Calculated properties

compound  functional  remark  log10 kf(200 °C) in s⁻¹  log10 kf(300 °C) in s⁻¹  log10 kf(400 °C) in s⁻¹  common logarithm of the rate constant of the back reaction in s⁻¹ per site, at 300 °C and unit coverages
loss of one H atom from adsorbed CH3C(O)2CHC(CH3)O to the Ru(10-15) surface, leaving CH3C(O)2CHC(CH2)O* and H*  harmonic transition-state theory on r2SCAN+rVV10//rev-vdW-DF2  the same calculation in rev-vdW-DF2 missed its lab check on barriers  11.8  11.9  12.0  4.6